## WMn2InB4 (Pmmm)
DFT-PBEsol results
DOS within ~0.2 eV of E_F: 0.508 states/eV per atom
spin polarization near E_F: -0.69 %
maximum site-projected spin moment: 1.258 μ_B
E_MCA (positive: easy axis, negative: easy plane): 0.007 meV atom⁻¹
uniaxial magnetocrystalline anisotropy constant K_u (positive for easy axis): 0.120 MJ/m³
orbital contribution to the magnetic moment of the most magnetic element: 0.007 μ_B

## cubic LuV₄Cu₃O₁₂ (Im3̄, #204)
DFT-r2SCAN results
atomic volume: 9.6 Å³/atom